Formula; Space group; Method; Enthalpy of formation [eV per atom]
Pb4MgTiNb2O12; Pmm2; DFT-r2SCAN; -2.4
K3Sm2ErO6; C2/m; DFT-r2SCAN; -3.0
FrCuCl2; Cmcm; r2SCAN+rVV10; -1.4
Pb4Pt2Sb2O13; Imm2; DFT-r2SCAN; -1.2
Tm2Ru3Ge5; Ibam; DFT-r2SCAN; -0.7
MgNiAl2; Pnma; DFT-r2SCAN; -0.4
Ni8GaSb2; C2/m; DFT-r2SCAN; -0.1
NiPt(CN)6; Fm-3m; DFT-r2SCAN; 0.3